Calculated properties

At the transition-state theory on ωB97M-V//r2SCAN+rVV10 level, the reaction OH* + benzotriazole → C6H4N3* + H2O on amorphous SiO2 with 4.1 OH per nm² (1.45 nm² cell, gas at 10 Pa) (remark: not checked against measurements; one patch of a glass that a learned potential made; the slab has a lower form) shows an Arrhenius activation energy of the gaseous product's desorption step, 250 °C of 0.45 eV and a common logarithm of k_des in s⁻¹ for the volatile product at 250 °C of 11.0.
According to transition-state theory on HSE06-D3(BJ)//r2SCAN+rVV10, the reaction Mo(cht)(CO)3 → Mo(cht)(CO)2* + CO (Mo(cht)(CO)3 = tricarbonyl(cycloheptatriene)molybdenum) on β-phase Si3N4(0001) covered by 6.0 OH and 6.0 NH per nm² (1.50 nm² cell, gas at 10 Pa) (remark: not checked against measurements; the slab has a lower form) has an Arrhenius activation energy of the gaseous product's desorption step, 250 °C of 0.11 eV and a common logarithm of k_des in s⁻¹ for the volatile product at 250 °C of 12.5.
According to transition-state theory on r2SCAN+rVV10, the reaction O-H* + SiMe2(NMe2)2 → O-SiMe2(NMe2)* + HNMe2 (SiMe2(NMe2)2 = bis(dimethylamino)dimethylsilane) on amorphous HfO2 with 6.7 OH per nm² (1.19 nm² cell, gas at 10 Pa) (remark: not checked against measurements; one patch of a glass that a learned potential made; other bonds change too) has an Arrhenius activation energy of the gaseous product's desorption step, 250 °C of 0.45 eV, a log10 of the prefactor of desorption of the gaseous product in s⁻¹ at 250 °C of 16.7 and a common logarithm of k_des in s⁻¹ for the volatile product at 250 °C of 12.3.